1. iPrOH adsorbed on a free monolayer of MoS2, coverage 0.72 per nm², intact: r²SCAN+rVV10 net atoms-in-molecules (Bader) charge on the adsorbate 0.00 e, vacuum energy level shift on adsorption -0.05 eV
2. IrI2 adsorbed on Si-terminated IrSi(011) (axes b < a < c): rev-vdW-DF2 net QTAIM charge on the adsorbate -1.00 e, adsorbate-induced work function change, one adsorbate per 1.57 nm² 0.15 eV, highest adsorbate normal-mode frequency (harmonic approximation) 189 cm⁻¹
3. SiH<sub>4</sub> on clean monoclinic ZrO<sub>2</sub>(001), coverage 0.93 per nm², intact: r²SCAN+rVV10 (remark: the surface is metastable, as it has a lower form; at best metastable, as a reacted form is lower in r2SCAN+rVV10; a bond of the surface opens) net atoms-in-molecules (Bader) charge on the adsorbate 0.22 e, vacuum energy level shift on adsorption -0.03 eV
4. PH adspecies on the Si termination of Mo<sub>3</sub>Si(110): rev-vdW-DF2 net QTAIM charge on the adsorbate -0.77 e, adsorbate-induced work function change, one adsorbate per 1.35 nm² 0.06 eV, highest adsorbate normal-mode frequency (harmonic approximation) 1401 cm⁻¹